Computed values

optB88-vdW//r2SCAN+rVV10 predicts that the reaction O-H* + Mo(cht)(CO)3 → O-Mo(CO)3(cht·H)* (Mo(cht)(CO)3 = tricarbonyl(cycloheptatriene)molybdenum) at a full inhibitor layer of butylphosphonic acid (bound by BuPO3H2 + OH* → PC4H10O3* + H2O; 3.4 per nm²) on OH-terminated amorphous SiO2 (4.1 OH nm⁻²) (1.45 nm² surface unit cell) (remark: not checked against measurements; an unconfirmed saddle; one patch of a glass that a learned potential made; the slab has a lower form) has a transition-state energy (relative to the separated reactants) of 1.81 eV, an activation barrier (from the adsorbed state) of 2.79 eV and a shift of the transition-state energy by the inhibitor (inhibited less uninhibited surface, each at its best site) of 2.07 eV.